We ran DFT-LDA on a neutral iodine-on-chlorine antisite defect (ICl) in Cl₂CrH₁₂IN₄ (C2/m) (40-atom supercell, referenced to the pure elements) (remark: doubtful: it includes the strain energy of another functional's geometry) and found that its formation energy is 0.96 eV.
We ran DFT (PBEsol) on a neutral sulfur-on-cadmium antisite defect (SCd) in CdHgSTe (P3m1) (36-atom supercell, referenced to the pure elements) (remark: doubtful) and found that its formation energy is 2.33 eV.
We ran DFT (PBEsol) on a (112̄0)-oriented surface of ferroelectric lithium tantalate (R3c) (5.1-Å-thick slab) and found that its surface energy is 1.13 J/m².
When a neutral sulfur vacancy defect (VS) in a sheet of HfSSe (36-atom supercell) is calculated with DFT (PBEsol) (remark: doubtful), the work function is 4.83 eV.
We ran DFT-LDA on the (010) surface of GaAl3As3Sb (Cm) (8.1 Å film) and found that its electron affinity is 4.44 eV.
When a (100)-oriented surface of AlBr₄Cl₂Cs₂In (I4/mmm) (11.9-Å-thick slab) is calculated with HSE06@PBE (remark: doubtful: the cell's symmetry or starting geometry may have kept it from a lower structure), the calculated band gap is 2.25 eV.
We ran SevenNet-l3i5 (machine-learned potential) on ordered Mg₀.₅Cd₀.₅O (P4/mmm) and found that its shear modulus (Hill average) is 60.43 GPa, its Young's modulus (Hill average) is 158.3 GPa, its energy of mixing from MgO and CdO in the Fm-3m structure is 142.1 meV/atom, its Poisson's ratio (Hill average) is 0.310, its longitudinal speed of sound in a polycrystal is 6.136 km/s and its transverse speed of sound in a polycrystal is 3.219 km/s.
We ran DFT (PBEsol) on silver carbonate (P2₁/m) and found that its formation energy is -0.78 eV per atom. Measurements on Ag2CO3 (P21/m) find a formation enthalpy of -120.8 kcal/mol (298 K).
We ran DFT (PBEsol) on GePd₃Si₂W₃ (P6̄) and found that its density is 12.77 g/cm³, its mean distance to the nearest neighbour is 2.447 Å, its lattice constant a is 6.216 Å, its lattice constant c is 3.885 Å, its mean distance from Ge to its 3 nearest neighbours is 2.363 Å and its mean distance from Si to its 3 nearest neighbours is 2.429 Å.
When Mn3CuC (R-3m) is calculated with DFT (PBEsol), the lattice constant a is 5.350 Å, the lattice constant c is 6.546 Å, the density is 7.381 g/cm³, the mean distance to the nearest neighbour is 2.047 Å and the mean distance from C to its 6 nearest neighbours is 1.891 Å.
When the neutral germanium self-interstitial (Geᵢ) in germanium carbide (P6̄m2) (Ge-rich environment, 36 atoms per supercell) is calculated with DFT-LDA (remark: doubtful: it includes the strain energy of another functional's geometry), the formation energy is 6.43 eV.
When a (112̄0)-oriented surface of ordered Ge₀.₇₅Sn₀.₂₅ (P3m1) (H-terminated 4.2 Å slab) is calculated with r2SCAN meta-GGA, the surface energy relative to the bulk and H2 molecules is 0.320 J/m².
When a (010) slab of zirconia (t ≈ 8 Å, outermost Zr atoms replaced with Hf) is calculated with r2SCAN meta-GGA, the ionization potential is 4.02 eV.
When NaLi5ZnGa2 (Cm) is calculated with r2SCAN+D3(BJ) (remark: doubtful: it includes the strain energy of another functional's geometry), the formation energy is -0.16 eV per atom.
We ran SevenNet-l3i5 (machine-learned potential) on a (110)-oriented surface of rubidium hexafluorosilicate (Fm3̄m) (12.2-Å-thick slab) and found that its surface energy is 0.17 J/m².
We ran DFT-LDA on AlInN₆Sc₄ (C2/m) and found that its mean electron effective mass is 0.40 electron masses.